DFT results

formula, method, remark, migration barrier of the Sn_Mo–V_Mo complex in the [1-10] direction [eV], migration barrier of the Sn_Mo–V_Mo complex in the [11-2] direction [eV], "E_m(Sn_i) along [1-10], interstitial or interstitialcy [eV]", "E_m(Sn_i) along [11-2], interstitial or interstitialcy [eV]"
Sn diffusion along the bcc Mo Σ3[1-10](111) STGB, RPBE, the same calculation in r2SCAN missed its lab check, 0.92, 0.92, 1.80, 1.80